{"formula": "rhombohedral V2RhC (vanadium rhodium carbide)", "sg": "#166", "xc": "DFT-LDA", "density of states within about 0.2 eV of the Fermi energy [states/eV per atom]": 0.804, "average Fermi velocity [10⁵ m/s]": 3.304}
{"formula": "orthorhombic SrCaCuGa intermetallic", "sg": "#38", "case": "with the lattice vectors of SrCaPdGa", "xc": "SCAN", "density of states within about 0.2 eV of the Fermi energy [states/eV per atom]": 0.784, "average Fermi velocity [10⁵ m/s]": 4.217}
{"formula": "hexagonal Ta3MoN4 (tantalum molybdenum nitride)", "sg": "#187", "xc": "DFT-LDA", "density of states within about 0.2 eV of the Fermi energy [states/eV per atom]": 0.371}
{"formula": "Y4PSb3", "sg": "Cmmm", "xc": "HSE06 hybrid DFT", "density of states within about 0.2 eV of the Fermi energy [states/eV per atom]": 0.089}